Calculated properties

YGa2 on Si(111) / r2SCAN / interface energy 0.40 J m-2